Cu2HgO4 (I41/a); r2SCAN; C16 10.7 GPa
tetragonal SnZn4Au5 (No. 123); r2SCAN; Bader volume averaged over Au sites 20.5 Å^3; Bader volume averaged over Zn sites 11.4 Å^3; Bader volume averaged over Sn sites 20.4 Å^3
orthorhombic Sn7Sc3 (No. 65); r2SCAN; absorption cross section per unit volume of a small sphere in water from 400 to 700 nm 11 μm²/μm³; absorption cross section per unit volume of a small sphere in water from 700 to 1350 nm 3.1 μm²/μm³
rhombohedral CaBaAsI (No. 160); r2SCAN+rVV10; energy separation ΔE to the next valence band 0.00 eV
rhombohedral Y7Cs2CBr18 (No. 148); r2SCAN+rVV10; volume magnetization μ_0M 0.013 T; spin polarization at the Fermi level 100 %
monoclinic Ga2Mg2BaN4 (No. 8); r2SCAN; K/G 1.57; longitudinal wave speed c_L 6.72 km s⁻¹; transverse speed of sound 3.94 km s⁻¹; average sound velocity 4.37 km s⁻¹; T_Debye 549 K; minimum lattice thermal conductivity 1.4 W/(m·K)
hexagonal Cu3Ni (No. 194); r2SCAN; real part of the dielectric function at 633 nm -9.6; Im(ε) at 633 nm 20
orthorhombic Zn5K2As4 (No. 63); r2SCAN; r2SCAN E_g w/o SOC 0.64 eV